The 119Sn Mössbauer spectrum of Sn4As3Se [Cmmm] was studied in r²SCAN+rVV10, where its average Mössbauer isomer shift (IS) referenced to CaSnO3 or SnO2 equals 2.76 mm/s.
Ca6GaSn2 [P-62m] was studied in r2SCAN, where its perceptual lightness L* equals 81, its a* equals -6, its b* value equals 19 and its chroma in the CIE L*a*b* colour space equals 20.
Within r2SCAN, Sc2Re3Si4 [P41212] is found to have an average Bader volume per Sc atom of 10.3 Å3, an average Bader volume per Re atom of 19.1 Å3 and an average Bader volume per Si atom of 14.3 Å3.
Within r²SCAN+rVV10, KS3SbZn [P21/m] is found to have an energy above the convex hull of 57 meV/atom, an E_coh of 3.29 eV per atom, a density of 3.37 g cm⁻³ and a spin-orbit-corrected formation energy per atom of -0.842 eV per atom.